DFT results

compound & system & functional & remark & ¹¹⁵In isotropic hyperfine coupling constant [MHz] & principal hyperfine parameter A_ii of ¹¹⁵In (smallest in magnitude) [MHz] & middle eigenvalue of the In-115 hyperfine matrix (ordered by magnitude) [MHz] & principal value of A(¹¹⁵In) with the largest magnitude [MHz] \\
\hline
amorphous In-Ga-Zn oxide (In:Ga:Zn = 2:3:1) & In atom (neighbours O at 2.11, 2.22, 2.27 and 2.42 Å; nearest metal Zn at 3.22 Å; 2.07 Å from the defect) with the most spin in its sphere at an O vacancy holding one H (charge 0; as H on metal; the missing O was bonded to 1 In, 1 Ga and 1 Zn; nearest metals Ga at 1.9 Å, Zn at 2.0 Å, In at 2.1 Å, In at 3.2 Å and In at 3.2 Å) & r2SCAN meta-GGA & not checked against measurements; a learned potential made the glass; it may ionize in a larger cell; this method's Ga and In couplings were 30 to 70% too small in two measured radicals; the isotropic part lacks core polarization; this form is never the stable one in HSE06 & 7667 & 7598 & 7600 & 7802 \\
amorphous multicomponent oxide with In, Ga and Zn cations in a mole ratio of 4:2:3 & In atom (neighbours O at 2.07, 2.10, 2.17, 2.22 and 2.24 Å; nearest metal In at 3.26 Å; 4.4 Å from the defect) at an O vacancy holding one H (charge 0; as H on metal; the missing O was bonded to 3 In; nearest metals In at 2.0 Å, In at 2.0 Å, In at 2.3 Å, Zn at 2.8 Å and Zn at 3.0 Å) & r2SCAN meta-GGA & not checked against measurements; a learned potential made the glass; it may ionize in a larger cell; this method's Ga and In couplings were 30 to 70% too small in two measured radicals; the isotropic part lacks core polarization; this form is never the stable one in HSE06 & 181 & 180 & 180 & 182 \\
amorphous InGaZnO₄ with a low mass density of 5.24 g cm⁻³ & In atom (neighbours O at 2.05, 2.07, 2.14, 2.16 and 2.20 Å; nearest metal Zn at 3.04 Å; 5.11 Å from the defect) at an O vacancy with one H 2.5 Å away (charge 0; as H on metal; the missing O was bonded to 1 Ga and 2 Zn; the metals nearest to the vacant site are Ga at 1.7 Å, Zn at 1.8 Å, Zn at 2.2 Å, Ga at 3.5 Å and Zn at 3.6 Å) & LAK on r2SCAN geometries & not checked against measurements; a learned potential made the glass; the isotropic part lacks core polarization; this form is never the stable one in HSE06 & 44.3 & 41.2 & 41.9 & 49.7 \\
amorphous indium-zinc oxide (1:5 In:Zn) & In atom (neighbours O at 2.13, 2.14, 2.15 and 2.20 Å; nearest metal Zn at 2.98 Å; 2.73 Å from the defect) with the most spin in its sphere at an O vacancy holding one H (charge 0; as H on metal; the missing O was bonded to 1 In and 3 Zn; nearest metals Zn at 1.9 Å, Zn at 2.2 Å, Zn at 2.2 Å, In at 2.7 Å and Zn at 3.1 Å) & r2SCAN meta-GGA & not checked against measurements; a learned potential made the glass; it may ionize in a larger cell; this method's Ga and In couplings were 30 to 70% too small in two measured radicals; the isotropic part lacks core polarization; this form is never the stable one in HSE06 & 2344 & 2279 & 2281 & 2470 \\
amorphous indium-zinc oxide (5:1 In:Zn) & In atom (neighbours O at 2.06, 2.09, 2.13, 2.15 and 2.42 Å; nearest metal In at 3.15 Å; 2.48 Å from the defect) at an O vacancy with one H 3.6 Å away (charge 0; as H on metal; the missing O was bonded to 4 In; the metals nearest to the vacant site are In at 2.0 Å, In at 2.2 Å, In at 2.4 Å, In at 2.5 Å and In at 3.5 Å) & r2SCAN meta-GGA & not checked against measurements; a learned potential made the glass; it may ionize in a larger cell; this method's Ga and In couplings were 30 to 70% too small in two measured radicals; the isotropic part lacks core polarization; this form is never the stable one in HSE06 & 200 & 198 & 199 & 204 \\
amorphous In-Ga-Zn oxide (In:Ga:Zn = 5:1:6) & In atom (neighbours O at 2.10, 2.15, 2.16, 2.19 and 2.20 Å; nearest metal Zn at 2.99 Å; 2.3 Å from the defect) at an O vacancy with one H 3.5 Å away (charge 0; as H on metal; the missing O was bonded to 3 In; the metals nearest to the vacant site are In at 2.0 Å, In at 2.3 Å, In at 2.5 Å, In at 2.8 Å and Zn at 3.4 Å) & LAK on r2SCAN geometries & not checked against measurements; a learned potential made the glass; it may ionize in a larger cell; the isotropic part lacks core polarization; this form is never the stable one in HSE06 & 48.0 & 38.0 & 39.0 & 66.0 \\
amorphous multicomponent oxide with In, Ga and Zn cations in a mole ratio of 3:1:1 & In atom (neighbours O at 2.07, 2.08, 2.09 and 2.33 Å; nearest metal Ga at 2.94 Å; 2.96 Å from the defect) at an O vacancy holding one H (charge 0; as H on metal; the missing O was bonded to 1 In and 3 Zn; nearest metals Zn at 2.0 Å, Zn at 2.0 Å, In at 2.2 Å, Zn at 2.8 Å and In at 3.0 Å) & HSE06 on r2SCAN geometries & not checked against measurements; a learned potential made the glass; it may ionize in a larger cell; this method's Ga and In couplings were 30 to 70% too small in two measured radicals; the isotropic part lacks core polarization; this form is never the stable one in HSE06 & 2289 & 2238 & 2245 & 2384 \\